DFT results

- aqueous [Hg(C3H2O4)2(H2O)]²⁻ ion, distorted seesaw, singlet, ligand bound by 3 carboxyl O; ligand, in any protonation state: malonate: B3LYP-D4/C-PCM with no outer waters largest harmonic vibrational wave number ν̃ 3815 1/cm
- Ca(C2H7O7P2)(H2O)5⁺ (aq), distorted pentagonal bipyramidal, singlet, ligand bound by 2 phosphoryl O, protonated at alcohol O and phosphoryl O ×3; ligand, in any protonation state: 1-hydroxyethane-1,1-diphosphonate: B3LYP-D4/C-PCM with no outer waters largest harmonic vibrational wave number ν̃ 3853 1/cm
- aqueous [Zn(C10H13N2O8)]⁻, distorted octahedral, singlet, ligand bound by 2 amine N and 4 carboxyl O, protonated at carboxyl O; ligand, in any protonation state: ethylenediaminetetraacetate: B3LYP-D4/C-PCM with no outer waters largest harmonic vibrational wave number ν̃ 3688 1/cm
- [Pt(C2O4)(OH)2(H2O)2] (solvent: water), octahedral, singlet, ligand bound by 2 carboxyl O; ligand, in any protonation state: oxalate: B3LYP-D4/C-PCM with no outer waters largest harmonic vibrational wave number ν̃ 3762 1/cm
- aqueous [Ir(C2H8N2)(H2O)4]³⁺, octahedral, singlet, ligand bound by 2 amine N; ligand, in any protonation state: ethylenediamine: B3LYP-D4/C-PCM with no outer waters largest harmonic vibrational wave number ν̃ 3775 1/cm
- aqueous [Au(SO4)(OH)(H2O)2], square planar, singlet, ligand bound by 1 sulfuryl O; ligand, in any protonation state: sulfate: B3LYP-D4/C-PCM with no outer waters largest harmonic vibrational wave number ν̃ 3732 1/cm
- aqueous [Ce(C4H4O4)(H2O)8]⁺, capped square antiprismatic, doublet, ligand bound by 1 carboxyl O; ligand, in any protonation state: succinate: B3LYP-D4/C-PCM with no outer waters largest harmonic vibrational wave number ν̃ 3842 1/cm
- [Ce(HPO4)(H2PO4)(H2O)4] (solvent: water), distorted pentagonal bipyramidal, doublet, ligand bound by 3 phosphoryl O, protonated at phosphoryl O ×3; ligand, in any protonation state: phosphate: B3LYP-D4/C-PCM with no outer waters largest harmonic vibrational wave number ν̃ 3836 1/cm